First-principles data

## Cu Σ11(332) grain boundary
r²SCAN (VASP, on a learned potential's structure, cutoff ev: 450, mesh ang: 45) results
interfacial energy of the grain boundary: 0.793 J/m^2

## zirconium (0001) surface with adsorbed O from an O2 exposure of 34.5 × 10⁻⁶ Torr·s at 450 K
kinetic Monte Carlo on r²SCAN (VASP) results
O_ads coverage: 0.51 ML

## sample 3 of the contact of amorphous Co0.50Si0.50 on silicon with Si replaced by Ga at plane 3, site 4 (4 Si neighbours)
r2SCAN results
volume increase due to the dopant: 0.702 Å3
residual energy following removal of the dopant impurity: -0.020 eV
magnitude of the residual volume change ΔV_res after dopant removal: 0.82 Å3

## O-doped Σ13(510) Mo grain boundary (interstitial positions 1 and 3 both occupied)
r2SCAN results
excess volume: 0.757 Å
area-specific resistance (ASR): 1.395 fΩ m²

## oxygen on Pd(111) at +10% strain
the mean of r²SCAN and BEEF-vdW results
adsorption energy of atomic oxygen at 1/4 monolayer coverage: -1.46 eV
oxygen adsorption energy for the coverage step from 1/4 to 1/2 ML: -1.03 eV
energy of adsorption of additional oxygen from 1/2 up to 1 monolayer coverage: -0.22 eV
work function change at 1/4 ML: 0.57 eV
perpendicular O vibrational frequency at 1/4 ML: 304 cm-1
energy change ΔE for reversing the order of the top two layers beneath an oxygen adlayer: 0.00 eV/atom

## the insertion of AlCl into ClH2Si-Cl
r²SCAN (PySCF) results
ΔrE: -137.61 kJ/mol

## sample 1 of the contact of amorphous Pt0.50Si0.50 on silicon with Si replaced by Sb at plane 4, site 1 (4 Si neighbours)
HSE06 + spin-orbit coupling results
segregation energy relative to the bulk: -0.73 eV
electron SBH shift: -1.204 eV

## molybdenum (110) surface with adsorbed O from an O2 exposure of 81 × 10⁻⁶ Torr·s at 450 K
kinetic Monte Carlo on r²SCAN (VASP) results
O_ads coverage: 0.70 ML

## oxygen on a monolayer of Al on Os on Pd(111)
RPA (VASP, free layers: 2, layers: 4) results
energy of adsorption of additional oxygen from 1/2 up to 1 monolayer coverage: -5.36 eV

## Sb_Ge substitutional defect with 1 Ti, 2 Ge and 1 Si nearest neighbors at site 3 in plane 1 of Si0.5Ge0.5/a-Ti0.33(Si,Ge)0.67 interface sample 2
r2SCAN results
volume increase due to the dopant: 6.00 Å3
residual energy following removal of the dopant impurity: -0.00042 eV
magnitude of the residual volume change ΔV_res after dopant removal: 0.0057 Å3

## As for Ge in the film (site 3, with 1 Ti and 3 Ge as neighbours) at a contact of amorphous Ti0.50(Si,Ge)0.50 on Si0.5Ge0.5, sample 11
HSE06 (our DFT code, unrelaxed) results
segregation energy relative to the bulk: -1.12 eV
electron SBH shift: -0.01 eV

## Ru (11-23) grain boundary with O at interstitial site 1, S at interstitial site 2, a vacancy at the loose site and substitutional O at the tight site
r²SCAN (CP2K, on a learned potential's structure, mesh ang: 28, transmission mesh ang: 130) results
area-specific resistance (ASR): 0.99 fΩ m²

## chemisorbed O on 1 ML Pd/Ir(111)
the mean of r²SCAN and BEEF-vdW results
adsorption energy of atomic oxygen at 1/4 monolayer coverage: -1.03 eV
oxygen adsorption energy for the coverage step from 1/4 to 1/2 ML: -0.34 eV
energy of adsorption of additional oxygen from 1/2 up to 1 monolayer coverage: 0.89 eV
energy change ΔE for reversing the order of the top two layers beneath an oxygen adlayer: 0.035 eV/atom

## O/Os/Ir/Os(0001) at +2% strain
r²SCAN (our DFT code, cutoff ev: 700, free layers: 2, k points: 12, layers: 4) results
energy of adsorption of additional oxygen from 1/2 up to 1 monolayer coverage: -1.94 eV

## Ru (11-23) grain boundary with O at interstitial site 1
r²SCAN (our DFT code, on a learned potential's structure, mesh ang: 32) results
energy of segregation per defect: -1.79 eV
interfacial energy of the grain boundary: 0.87 J/m^2

## Si migration via Si³⁺–O–Si⁴⁺ at the Si(110)/SiO2 interface (model C, crossing 13, Si–O–Si bond angle 136°) under +3.2% strain
HSE06 results
formation energy with respect to the atom in crystalline silicon: 2.49 eV
reaction energy of the hop: 0.07 eV

## O/Pt/Cu/Pt(111)
the mean of r²SCAN and BEEF-vdW results
adsorption energy of atomic oxygen at 1/4 monolayer coverage: -0.81 eV
oxygen adsorption energy for the coverage step from 1/4 to 1/2 ML: -0.25 eV
energy of adsorption of additional oxygen from 1/2 up to 1 monolayer coverage: 0.89 eV
work function change at 1/4 ML: -0.06 eV
perpendicular O vibrational frequency at 1/4 ML: 454 cm-1
energy change ΔE for reversing the order of the top two layers beneath an oxygen adlayer: -0.12 eV/atom

## oxygen on a monolayer of Pd on Au(111), after 30 L of O2 at 200 K
kinetic Monte Carlo on the mean of r²SCAN and BEEF-vdW results
O_ads coverage: 0.24 ML

## O2 on a Mo monolayer on W(110) with 3/4 ML of preadsorbed O
BEEF-vdW (VASP) results
O2 dissociation barrier: 0.00 eV
E_ads(O2, dissociative): -6.19 eV
φ of the starting surface before O2 is added: 6.37 eV

## Sn for Si in the film (site 1, with 4 Ti and 3 Ge as neighbours) at a contact of amorphous Ti0.62(Si,Ge)0.38 on Si0.5Ge0.5, sample 3
r²SCAN (VASP, unrelaxed, spin orbit: False) results
segregation energy relative to the bulk: 0.38 eV
electron SBH shift: -0.006 eV

## ruthenium (0001) surface with adsorbed O from an O2 exposure of 3 × 10⁻⁶ Torr·s at 350 K
kinetic Monte Carlo on r²SCAN (VASP) results
O_ads coverage: 0.09 ML

## O hopping along Si⁰-Si³⁺-O at a Si(001)/SiO2 interface, model B (entry 41: Si-Si 2.36 Å, Si-O-Si 148°) with charge +1
HSE06 results
migration energy: 6.21 eV

## pathway for SiF(OH) insertion into the H3Si-OH bond
MP2 (PySCF) results
barrier to insertion: 33.96 kJ/mol

## a-Ti0.50Si0.50/Si (wide contact sample 6, dopant: B_Si, plane 2, site 5, NN: 4 Si)
r2SCAN results
volume increase due to the dopant: -13.4 Å3
residual energy following removal of the dopant impurity: 0.0012 eV
magnitude of the residual volume change ΔV_res after dopant removal: 0.046 Å3